MgSc4Ag2Zn (R-3m); r²SCAN+D3(BJ); enthalpy of formation: -0.3 eV/atom
FeNiPdPt (P2/m, no. 10); SevenNet-0 (machine-learned potential); enthalpy of formation: 0.0 eV/atom
copper monosulfide (C2/m, no. 12); rSCAN (remark: doubtful: it includes the strain energy of another functional's geometry); enthalpy of formation: -0.2 eV/atom; vs observed: CuS (covellite, P63/mmc): formation enthalpy -53.1 kJ/mol (298.15 K)
Ag2CdGeSeTe3 (Ama2, no. 40); DFT-PBEsol; enthalpy of formation: -0.1 eV/atom
PdSe4Sn (C2/m, no. 12), initial symmetry C2/m; DFT (LDA); enthalpy of formation: -0.3 eV/atom
HgWO4 (Cmcm); DFT (r2SCAN); enthalpy of formation: -1.6 eV/atom; vs observed: HgWO4 (C2/c): formation enthalpy -937 kJ/mol (298 K)
lutetium monotelluride (P-6m2, no. 187); SCAN; enthalpy of formation: -1.2 eV/atom
nickel monosilicide (Pmmn, no. 59); MACE-MPA-0 (machine-learned potential) (remark: doubtful: it relaxed to a cell whose proportions differ from the given one's by over 8%); enthalpy of formation: -0.5 eV/atom; vs observed: NiSi (Pnma): formation enthalpy -20.6 kcal/mol (298 K)
Ag2BiIn3 (Fmm2, no. 42); WC (remark: doubtful: it includes the strain energy of another functional's geometry); enthalpy of formation: 0.0 eV/atom
CdIn2O6Si (R3, no. 146); DFT-PBEsol; enthalpy of formation: -1.8 eV/atom
CuNZr3 (Cmcm, no. 63); vdW-DF-C09 (remark: doubtful: it includes the strain energy of another functional's geometry); enthalpy of formation: -1.1 eV/atom
PtPd2Ni4 (R3m), spins ferromagnetic; TM (remark: doubtful: it includes the strain energy of another functional's geometry); enthalpy of formation: 0.0 eV/atom
BiCu3Se4 (C2/m, no. 12); DFT (r2SCAN); enthalpy of formation: -0.2 eV/atom
C5HfV4 (R-3m, no. 166); SevenNet-l3i5 (machine-learned potential); enthalpy of formation: -0.5 eV/atom
Ag2BaS3SeSi (Cmm2, no. 35); mBEEF (remark: doubtful: it includes the strain energy of another functional's geometry); enthalpy of formation: -1.0 eV/atom
AuHf3N (Pm-3m, no. 221); hybrid DFT (HSE06) (remark: doubtful: it includes the strain energy of another functional's geometry); enthalpy of formation: -1.0 eV/atom